The (100) surface of CdIn2S4 (space group Fd-3m) (ending in half a plane of Cd over 2 S, from the bulk band edges) was studied in HSE06, where its IP equals 6.8 eV.
Within r2SCAN, the (001) face of β-barium tetraborate (BaB₂O₃ (out of BaB₄O₃) termination above 2 B (out of BaB₄O₃), 4 O, 4 O, BaB₄O₃ and BaB₄O₃, from the bulk band edges) is found to have an IP of 5.6 eV.
The (001) face of Bi₂La₄S₉ (space group #62) (S termination above Bi, from the bulk band edges) was studied in r²SCAN+rVV10, where its IP equals 5.0 eV.
The (20-1) surface of Rb2WCl6 (space group C2/m) (ending in RbCl3 over W, from the bulk band edges) was studied in r²SCAN+U+rVV10, where its IP equals 6.0 eV.